formula & space group & system & theory & result \\
\hline
Lu2Te3 & Fddd, #70 & - & HSE06 & theoretical band-gap energy 1.16 eV \\
Mn4GeSi & P4mm, #99 & - & r²SCAN & G 59 GPa; E 150 GPa \\
LiCaYMoO6 & Pc, #7 & (011) facet & r²SCAN & surface formation energy 0.95 J/m2 \\
BeSiAs2 & P-4m2, #115 & - & r²SCAN+rVV10 & ρ 4.14 g/cc; E_hull (compound itself excluded from the hull) 7 meV per atom; cohesive energy Ec 4.00 eV per atom \\